Simulation summary

SnGe3Te4 (Pm), v(Ge)^× (site 3 of 3), 32-site supercell by r2SCAN+rVV10 => computed largest spacing between adjacent energy levels near the Fermi level 0.492 eV, computed ε(lowest unoccupied) − ε(highest occupied) 0.000 eV
Nb6PtAl (Pm-3), neutral Pt-on-Nb antisite, 32-atom cell, from the pure elements by hybrid DFT (HSE06) (remark: doubtful: it includes the strain energy of another functional's geometry) => ΔEf -1.2 eV
Ti3GaAl2(100) surface (C2/m), thickness t = 12.6 Å by DFT (PBEsol) => N(E) within ~0.2 eV of EF 1.088 states/eV per atom
Co3NiO8 (R-3m) by PBEsol+DMFT => largest paramagnetic-state d-shell local moment at long times 0.667 μ_B, largest instantaneous d-shell magnetic moment 1.555 μ_B
β-dichromium nitride, Mn(Cr), 1 of 18 replaced by DFT (r2SCAN) (remark: doubtful: the cells may be in different spin or electronic states, so their differences needn't come from the stated change) => N(E) within ~0.4 eV of EF 0.602 states/eV per atom, net magnetic moment of the simulation cell (spin only) 4.766 μ_B
trimanganese silicide (Fm-3m) by DFT (PBEsol) (remark: doubtful) => lattice parameter along the a axis 5.564 Å [lab value: a = 5.722 Å (BiF3 type, superstructure cell)]
LaTiAlGe2 (I-4m2), Mo substituting for Ti, 1 in 5 by DFT (PBEsol) => N(E) within ~0.4 eV of EF 0.742 states/eV per atom
ZrIrP(100) surface (Pnma), thickness t = 6.5 Å by DFT (r2SCAN) => average distance from each atom to its closest neighbor 2.443 Å, z_max − z_min of the slab's atomic positions 5.986 Å, minimum atomic pair distance r_min 2.272 Å
In2Ga2PSb3 (P3m1), v(P)^×, supercell size: 32 atoms, reference: pure elements by PET-OMat-S (machine-learned potential) => ΔEf 2.2 eV
MgLaCd (Cmcm) by TM => V/N 26 Å3/atom
Sc3Rh2In4 (P-6), Cd(In) (12-fold site), 1 of 12 replaced by DFT (r2SCAN) => energy of substitution 0.7 eV
Mg2Ge2PAs3 (C2) by hybrid DFT (HSE06) => computed largest spacing between adjacent energy levels near the Fermi level 1.786 eV, computed ε(lowest unoccupied) − ε(highest occupied) 1.786 eV
RaMoF6 (R-3m) by hybrid DFT (HSE06) => max. atomic spin moment ms 1.727 μ_B
thortveitite-type calcium pyroarsenate (C2/m), P(As), 1 of 6 replaced by hybrid DFT (HSE06) => lattice parameter along the a axis 7.014 Å, b lattice parameter 9.319 Å, lattice parameter c 4.889 Å, mean dopant-site bond length (CN = 4) 1.543 Å, relative change in volume per atom -1.745 %
CaPd2Sb (Pnma) by DFT (LDA) (remark: doubtful: it includes the strain energy of another functional's geometry) => ΔEf -0.8 eV/atom
Sc8TeS3 (I4mm) by DFT (r2SCAN) (remark: doubtful: the cell and its end members may not have kept one structure) => formation energy referenced to the P4/nmm phases of Sc2S and Sc2Te 81.67 meV per atom
Sc3AgAl3Ge2(10-10) surface (P-62m), thickness t = 17.5 Å by DFT (LDA) => N(E) within ~0.2 eV of EF 0.519 states/eV per atom
SnGe2SiO8 (Cmmm), neutral Sn-on-Ge antisite, 24-atom cell, from the pure elements by SevenNet-l3i5 (machine-learned potential) => ΔEf 0.4 eV
Ni3Al2 (Fdd2) by DFT (PBEsol) => ΔEf -0.5 eV/atom
InGa2B2P5(11-20) surface (R3m), thickness t = 5.4 Å by r2SCAN+D3(BJ)-ATM (remark: doubtful: the cells may differ in a second way, such as a distortion that only some of them made, so their differences needn't come from the stated change) => E_vac − E_VBM 4.6 eV
Zr2MnRh (P4/mmm) by DFT (r2SCAN) => B0 171 GPa
WMoSe3Te (P-6m2), neutral Te-on-W antisite, 48-atom cell by r2SCAN+rVV10 => average outward displacement of the defect's nearest neighbors 0.161 Å, maximum host-atom displacement 0.226 Å
Cd2OS (P3m1), v(Cd)^× (next to 1 O), 36-site supercell by DFT (PBEsol) (remark: doubtful) => net magnetic moment of the simulation cell (spin only) 0.251 μ_B, max. atomic spin moment ms 0.050 μ_B
ZrMn6AlSn5 (P-6m2) by DFT (LDA) => N(E) within ~0.4 eV of EF 0.742 states/eV per atom, spin polarization around the Fermi energy 15.39 %, max. atomic spin moment ms 2.044 μ_B